DFT results

- Sc2FeRu (P4/mmm): HSE06 calculated band-gap energy 0.0 eV
- ordered PtSe₀.₅S₀.₅ (Fmmm), -1.5% [100] uniaxial strain: OFR2 calculated band-gap energy 0.2 eV